First-principles data

[DFT-r2SCAN] AlRh (space group I4₁/amd), lattice parameters set to AlCu values: near-Fermi-level density of states (DOS, window half-width ≈ 0.2 eV) = 0.669 states/eV per atom, mean magnitude of the group velocity on the Fermi surface = 4.363 10⁵ m/s, direction-averaged ωp = 5.788 eV, bare in-plane plasma frequency ωp,ab = 5.733 eV, Drude plasma energy ħω_p along the c axis = 5.897 eV, ρ × λ (directional average) = 8.264 10⁻¹⁶ Ω m²
[DFT-PBEsol] Zn₆Se₅S (space group P31m): static k value = 9.8
[LDA (VWN)] SrMgCu₂Ga₂ (space group P3̄m1): near-Fermi-level density of states (DOS, window half-width ≈ 0.2 eV) = 0.395 states/eV per atom
[DFT-PBEsol] Ba₄BiAsO₈ (space group Cmmm), -1.5% strain applied along the [100] axis: volume = 16.3 A^3/atom
[optB88-vdW] rutile SnO2 (space group P42/mnm), +2% biaxial strain in the (100) plane: calculated smallest direct gap = 0.552 eV [measured: SnO2 (P42/mnm): band gap = 3.5 eV (n-type electrode)]
[SevenNet-0 (machine-learned potential)] Ag3In2GaTe6 (space group C2): volume = 34.0 A^3/atom
[DFT-HSE06] ordered Cd₀.₂Zn₀.₈S₀.₆Te₀.₄ (space group R3m), P = 1 GPa: volume = 24.2 A^3/atom
[DFT (LDA)] half-Heusler MgCuSb, lattice parameters set to MgRhSb values: lowest zone-center optical phonon frequency (negative if imaginary) = 165.8 cm⁻¹
[DFT-r2SCAN] TiSi₄C₅ (space group I4̄): CBM effective mass = 0.92 m_e
[DFT-PBEsol] Bi₂O₂Te (space group I4/mmm), biaxial ε∥ = +0.8%, (110) plane: volume = 20.1 A^3/atom
[DFT-HSE06] ordered Mg₀.₅Zn₀.₅S₀.₇₅Se₀.₂₅ (space group P3m1), lattice parameters set to Cd₂Zn₂S₃Se values: calculated band-gap energy = 2.98 eV
[MACE-MPA-0 (machine-learned potential)] LaZrZn₆ (space group P6̄m2): lowest zone-center optical phonon frequency (negative if imaginary) = 34.63 cm⁻¹
[DFT-PBEsol] chalcopyrite ZnSnN₂, P = 2.5 GPa (remark: without LO-TO splitting): ω_max(Γ) = 652 cm⁻¹
[DFT-r2SCAN] Mg₂Ti₃Ag (space group P4/mmm) (remark: doubtful): formation energy = 0.19 eV atom⁻¹
[optB88-vdW] PdPtAg₁₀ (space group C2/m) (remark: doubtful: it includes the strain energy of another functional's geometry): formation energy = -0.01 eV atom⁻¹
[DFT-PBEsol] Ta4NbVC3 (space group P3m1): volume = 13.2 A^3/atom